Computed values

- Cs2Sr2C3O9 (No. 199): r²SCAN distance to the next valence band 0.00 eV
- Au5Sb (Cmmm): r²SCAN volume 18.8 Å³ per atom
- GaNiV2 (No. 123): r²SCAN unscreened plasma energy of free electrons 4.33 eV, least unscreened plasma energy over polarisations 4.05 eV, lowest plasmon 17.19 eV, sunlight absorbed by an opaque piece 42 %, daylight through a 10 nm film 20 %, width of hyperbolic range 0.00 eV
- LiK2PO4 (No. 12): r²SCAN bulk over shear modulus 1.89, longitudinal sound speed 5.58 km/s, transverse sound speed 3.11 km/s, mean sound speed 3.46 km/s, Debye temperature 431 K, minimum lattice thermal conductivity 1.1 W/(m K)